Computed values

| compound | space group | case | experiment | theory | result |
|---|---|---|---|---|---|
| ordered Mg0.2Cd0.2Zn0.6Te | R3m, rhombohedral | - | - | HSE | lowest zone-centre optic mode frequency (negative when imaginary) 24.76 cm-1 |
| NiSi | Pmmn | +4.5% shear strain between [010] and [100] | - | r²SCAN | lowest zone-centre optic mode frequency (negative when imaginary) 174.8 cm-1 |
| Cr3N2 | R-3m, rhombohedral | - | - | GGA-PBEsol | lowest zone-centre optic mode frequency (negative when imaginary) 176.6 cm-1 |
| MgPbS4Sr2 | P2/m, monoclinic | - | - | r²SCAN | lowest zone-centre optic mode frequency (negative when imaginary) 63.66 cm-1; mean electronic dielectric constant ε∞ 5.640; isotropically averaged refractive index n(λ → ∞) 2.375 |
| scandium(III) sulfide | R-3, rhombohedral | pressurized to 1.5 GPa | - | r²SCAN | lowest zone-centre optic mode frequency (negative when imaginary) 131.5 cm-1; mean electronic dielectric constant ε∞ 7.067; isotropically averaged refractive index n(λ → ∞) 2.658; refractive index difference ne − no -0.121 |
| AsGa2In2N3 | Pmm2, orthorhombic | - | - | PET-OMat-S (machine-learned potential) | lowest zone-centre optic mode frequency (negative when imaginary) 62.64 cm-1 |
| HfNiBi | F-43m | -3% biaxial strain in the (110) plane | - | SevenNet-0 (machine-learned potential) | lowest zone-centre optic mode frequency (negative when imaginary) 117.9 cm-1 |
| N3YZr2 | P-3m1, trigonal | - | - | HISS | lowest zone-centre optic mode frequency (negative when imaginary) 150.7 cm-1 |
| Sr2Cr3As2O2 | I-4m2 | - | - | r²SCAN | lowest zone-centre optic mode frequency (negative when imaginary) 71.97 cm-1 |
| SO3 | P21/c | +3% biaxial strain in the (010) plane | - | rVV10 | lowest zone-centre optic mode frequency (negative when imaginary) 37.39 cm-1 |
| chalcopyrite copper aluminum disulfide | - | +1.5% biaxial strain parallel to (110) | - | PET-OMAD-S (machine-learned potential) | lowest zone-centre optic mode frequency (negative when imaginary) 77.94 cm-1 |
| cubic perovskite strontium ferrate(IV) | - | +4.5% uniaxial strain parallel to [001] | - | GGA-PBEsol | lowest zone-centre optic mode frequency (negative when imaginary) 142.7 cm-1 |
| Bi2Te2O7 | C2/m | - | - | MACE-MPA-0 (machine-learned potential) | lowest zone-centre optic mode frequency (negative when imaginary) -75.06 cm-1 |
| AsBa4ITe2 | I4/mmm, tetragonal | - | - | PET-OMAD-S (machine-learned potential) | lowest zone-centre optic mode frequency (negative when imaginary) 34.44 cm-1 |
| CdO4Rb2Zr | I-4, tetragonal | lattice fixed to that of K2CdZrO4 | - | GGA-PBEsol | lowest zone-centre optic mode frequency (negative when imaginary) 72.92 cm-1 |
| SSb2Zn | R3m, rhombohedral | - | - | r2SCAN+D3(BJ) | lowest zone-centre optic mode frequency (negative when imaginary) 38.65 cm-1 |
| PdAuZn | I4mm | +1.5% biaxial strain in the (001) plane | - | GGA-PBEsol | lowest zone-centre optic mode frequency (negative when imaginary) 102.0 cm-1 |
| Pb2BiNbO6 | C2/m | - | - | MACE-MPA-0 (machine-learned potential) | lowest zone-centre optic mode frequency (negative when imaginary) -45.14 cm-1 |
| luzonite-type In0.75Ga0.25As | P-43m, cubic | - | In0.75Ga0.25As (alloy, F-43m): thermal conductivity = 0.08 W/(cm K) (polycrystal, 300 K) | r²SCAN | lowest zone-centre optic mode frequency (negative when imaginary) 54.40 cm-1; average lattice thermal conductivity at 300 K 17.58 W/m·K; isotopically pure lattice thermal conductivity κ_pure at 300 K, averaged over x, y and z 17.62 W/m·K |
| ordered In0.5Al0.5P | P-4m2, tetragonal | +1.5% biaxial strain parallel to (100) | - | GGA-PBEsol | lowest zone-centre optic mode frequency (negative when imaginary) 60.81 cm-1 |
| V3C2N | Immm | - | - | HSE | lowest zone-centre optic mode frequency (negative when imaginary) -172.3 cm-1 |
| FeV3 | Pm-3n, cubic | biaxially strained by -2.25% in the (001) plane, cell otherwise fixed | - | PET-OMat-S (machine-learned potential) | lowest zone-centre optic mode frequency (negative when imaginary) 190.7 cm-1 |
| tetradymite (Bi2STe2) | R-3m, rhombohedral | +3.38% [1-100]/[0001] shear strain | - | rVV10 | lowest zone-centre optic mode frequency (negative when imaginary) 33.52 cm-1 |
| O6PtSrW | P312, trigonal | - | - | LDA | lowest zone-centre optic mode frequency (negative when imaginary) 95.69 cm-1; mean electronic dielectric constant ε∞ 5.309; isotropically averaged refractive index n(λ → ∞) 2.304 |